crystal & symmetry & theory & result \\
\hline
Re3H & Immm & r2SCAN, with independent particles & imaginary part of the film's refractive index at 248 nm 3.26; film RI at 248 nm 3.03 \\
Mg$_4$B$_6$O$_{12}$Te & I$\bar{4}$3m, #217 & first-order quasi-harmonic phonons in HSE06 (with r2SCAN's k-mesh correction) & mean atomic volume at 300 K from the HSE06 hybrid functional with lattice vibrations included 10.42 Å³/atom; proportion of the positive thermal expansion contribution cancelled by negative-Grüneisen phonons at 300 K in HSE06 23 %; linear thermal expansion coefficient along the a axis at 300 K (HSE06) 2.6 ppm/K; b-axis CTE (HSE06, 300 K) 2.6 ppm/K; coefficient of linear thermal expansion α$_c$ along c at 300 K calculated with the HSE06 hybrid functional 2.6 ppm/K; minimum linear thermal expansion coefficient over all directions at 300 K (HSE06) 2.6 ppm/K \\